Simulation summary

## Sn4S3Se2Te3 (P3m1, trigonal), neutral missing sulfur atom (site 1 of 3), 36 atoms per supercell
rVV10 results
N(E) within ~0.4 eV of E_F: 0.382 states/eV per atom

## α′-Ag3In, vanadium substituting for silver, 1 out of 24
r2SCAN+D3(BJ) results
N(E) within ~0.4 eV of E_F: 0.353 states/eV per atom
DOS spin polarization near E_F: 10.19 %
net magnetic moment of the simulation cell (spin only): 3.009 μB
max. atomic spin moment m_s: 2.879 μB

## wolframite-type NiMoO4 (P2/c), Nb substituting for Ni, 1 in 4
r2SCAN results
remark: not the ground state; doubtful
net magnetic moment of the simulation cell (spin only): 3 μB
max. atomic spin moment m_s: 1.580 μB

## Cu (R-3m), (10-11) surface, 10.8 Å film
r2SCAN results
γ_surf: 1.62 J/m²
lab value: Cu (Fm-3m): mean surface energy = 1.73 J/m² (at high temperature, zero creep)

## Hf2TiS2Se4, arsenic substituting for sulfur in a sheet, 1 out of 6
PBEsol results
workfunction: 5.63 eV

## Sr2Pd5P2 (P4/mmm, tetragonal), calcium substituting for strontium (16-fold site), 1 out of 8
PBEsol results
substitutional energy: -0.24 eV

## Ti6CoS2 (P-62m, hexagonal), (10-10) facet, 11.6 Å thin film
r2SCAN results
remark: doubtful
γ_surf: 1.39 J/m²

## Hf3Pt2NiAl3 (P-62m, hexagonal)
OFR2 results
N(E) within ~0.4 eV of E_F: 0.349 states/eV per atom

## CdInPSe, (11-20) surface slab, around 8 Å in thickness, indices relative to the ordered structure's axes, outermost P exchanged for Sb
r2SCAN results
valence band maximum below the vacuum level: 5.28 eV

## Ni5Si (P-62m, hexagonal), (10-10) facet, 3.7 Å thin film
HSE06 results
calculated bandgap: 0.00 eV

## TlZnCl3 (C2/m, monoclinic), neutral missing zinc atom, 30 atoms per supercell
HSE06 results
calculated largest energy gap near the Fermi level: 3.455 eV
calculated HOMO-LUMO gap: 0.979 eV
net magnetic moment of the simulation cell (spin only): 2 μB
max. atomic spin moment m_s: 0.332 μB

## SrAl2Te4 (Cccm), neutral Al vacancy, 28-atom cell, from the pure elements
HSE06 results
remark: doubtful: it includes the strain energy of another functional's geometry
energy of formation: 3.31 eV